Computed values

PBE0-D3(BJ)//ωB97X-D3(BJ) gives the gas-phase dissociative electron attachment e⁻ + ZnEtBr → ZnEt⁻ + Br (remark: not checked against measurements) a thermochemical reaction threshold ΔE(0 K) of 3.34 eV.
ωB97M-V//ωB97X-D3(BJ) predicts that the gas-phase dissociative ionization e⁻ + GeCp(OH) → GeCp⁺ + OH + 2 e⁻ (remark: not checked against measurements) has a thermochemical reaction threshold ΔE(0 K) of 9.29 eV.
ωB97M-V//ωB97X-D3(BJ) predicts that the gas-phase ion-pair formation e⁻ + AlCl(NMe2) → AlCl⁻ + NMe2⁺ + e⁻ (remark: not checked against measurements; a ground state's spin is unsure; the ion is taken intact, though it has a lower isomer) has a thermochemical reaction threshold ΔE(0 K) of 10.50 eV.
CCSD(T)//ωB97X-D3(BJ) predicts that the gas-phase dissociative ionization e⁻ + hmds → (CH3)3SiN + SiMe3⁺ + 2 e⁻ (parent molecule: bis(trimethylsilyl)aminyl radical) (remark: not checked against measurements) has a thermochemical reaction threshold ΔE(0 K) of 10.66 eV.
B2GP-PLYP-D3(BJ)//ωB97X-D3(BJ) predicts that the gas-phase dissociative ionization e⁻ + GaHEt → GaH⁺ + C2H5 + 2 e⁻ (remark: not checked against measurements) has a thermochemical reaction threshold ΔE(0 K) of 9.64 eV.
r2SCAN-D4//ωB97X-D3(BJ) predicts that the gas-phase electron–Mo(O)HCl collision process yielding the Mo(O)H⁺ fragment ion, a neutral Cl atom and 2 free electrons (remark: not checked against measurements) has a thermochemical reaction threshold ΔE(0 K) of 12.73 eV.
ωB97M-V//ωB97X-D3(BJ) gives the gas-phase dissociative ionization e⁻ + SiF(OMe)3 → SiF(OMe)2⁺ + OCH3 + 2 e⁻ (remark: not checked against measurements) a thermochemical reaction threshold ΔE(0 K) of 12.12 eV.
ωB97M-V//ωB97X-D3(BJ) predicts that the dipolar dissociation (DD) channel e⁻ + WCl₅(OH₂) → Cl⁻ + [WCl₄(OH₂)]⁺ + e⁻ (gas phase) (remark: not checked against measurements) has a thermochemical reaction threshold ΔE(0 K) of 6.80 eV.
B2GP-PLYP-D3(BJ)//ωB97X-D3(BJ) gives the gas-phase dissociative electron attachment e⁻ + YCp2 → YCp⁻ + Cp (remark: not checked against measurements) a thermochemical reaction threshold ΔE(0 K) of 3.95 eV.
ωB97M-V//ωB97X-D3(BJ) predicts that the gas-phase dissociative ionization e⁻ + Ru(CO)(CNMe) → Ru(CNMe) + CO⁺ + 2 e⁻ (CNMe: methyl isocyanide) (remark: not checked against measurements; a ground state's spin is unsure) has a thermochemical reaction threshold ΔE(0 K) of 15.89 eV.
r2SCAN-D4//ωB97X-D3(BJ) predicts that the gas-phase dissociative ionization e⁻ + ZnMe(NHMe) → ZnMe + NHMe⁺ (rearranged) + 2 e⁻ (remark: not checked against measurements) has a thermochemical reaction threshold ΔE(0 K) of 9.23 eV.
r2SCAN-D4//ωB97X-D3(BJ) predicts that the gas-phase dissociative ionization e⁻ + BMeI2 → BMeI + I⁺ + 2 e⁻ (remark: not checked against measurements) has a thermochemical reaction threshold ΔE(0 K) of 13.76 eV.
CCSD(T)//ωB97X-D3(BJ) gives the reaction SiHClBrI(g) + e⁻ → SiHBrI(g) + Cl⁻(g) (remark: not checked against measurements) a thermochemical reaction threshold ΔE(0 K) of 1.00 eV.
r2SCAN-D4//ωB97X-D3(BJ) gives the gas-phase DEA reaction SiH₂ + e⁻ → SiH⁻ + H (remark: not checked against measurements) a thermochemical reaction threshold ΔE(0 K) of 1.65 eV.
r2SCAN-D4//ωB97X-D3(BJ) predicts that the gas-phase dissociative electron attachment e⁻ + HfCpBr3 → HfCpBr2⁻ + Br (remark: not checked against measurements; a ground state's spin is unsure) has a thermochemical reaction threshold ΔE(0 K) of 3.60 eV.
B2GP-PLYP-D3(BJ)//ωB97X-D3(BJ) predicts that the gas-phase dissociative ionization e⁻ + WOF4(NHMe2) → WOF3(NHMe2)⁺ + F + 2 e⁻ (remark: not checked against measurements) has a thermochemical reaction threshold ΔE(0 K) of 12.07 eV.